DFT (r2SCAN) run on Hf [P63/mmc], dissolved Pt (remark: this method missed its lab check on differences between solutes) finished: activation energy for vacancy-mediated diffusion at equilibrium, referenced to the most stable site = 3.24 eV
optB86b-vdW on r²SCAN geometries run on Ta [Im-3m], Ca impurity (remark: the same calculation in r2SCAN missed its lab check on differences between solutes; may not be converged with the cell's size; this route is in doubt) finished: activation energy for vacancy-mediated diffusion at equilibrium, referenced to the most stable site = 3.12 eV